First-principles data

[DD-RSH-CAM] tetragonal MgF2, Cl in an interstitial position (Cl_{i}): shortest Cl–F separation, defect charge +1 = 1.73 Å, shortest Cl–Mg separation, defect charge -1 = 2.32 Å
[r²SCAN] alpha-AlF3 (#167), Cl incorporated on the F sublattice (Cl_{F}): shortest Cl–F separation, defect charge +2 = 1.95 Å, chlorine displacement from the lattice site in the +2 charge state = 1.21 Å, shortest Cl–Al separation, defect charge +1 = 2.36 Å, chlorine displacement from the lattice site in the +1 charge state = 0.75 Å